Simulation summary

With PBEsol, we obtain for Fe substituting for Cu (next to 12 Cu) in Cu3Ge (P-6m2) (16.7% Fe) a unit-cell parameter a of 2.680 angstrom, a unit cell dimension c of 8.277 angstrom, an average of the 12 shortest interatomic distances from the doping site of 2.615 angstrom and a relative change in volume per atom of 0.107 %.
With LDA, we obtain for Zn substituting for Ni (site 2 of 2) in CoNi3Si8 (C2/m) (1 in 9) a unit-cell parameter a of 6.585 angstrom, a unit-cell parameter b of 3.791 angstrom, a unit cell dimension c of 12.60 angstrom, an average of the 8 shortest interatomic distances from the doping site of 2.432 angstrom and a relative change in volume per atom of 2.378 %.